DFT results

Within DFT-r2SCAN, hexagonal HfAu6Zn6 (P6/mmm) is found to have a CIELAB lightness of 82, a colour parameter a* of 2, a CIELAB b* (+ yellow, − blue) of -1 and a C*ab of 2. Within DFT-r2SCAN, monoclinic Sc4Pd5Au (C2/m) is found to have an elastic stiffness constant C46 of -0.5 GPa. SrMgPt (Pnma) was studied in DFT-r2SCAN, where its volume-normalized absorption cross section of a small nanosphere in water (400–700 nm) equals 26 μm²/μm³ and its volume-normalized absorption cross section of a small nanosphere in water (700–1350 nm) equals 5.6 μm²/μm³. tetragonal Ba5Si3F (I4/mcm) was studied in DFT-r2SCAN, where its average Bader volume of Ba equals 30.6 Å3, its average Bader volume of Si equals 42.9 Å3 and its average Bader volume of F equals 16.1 Å3.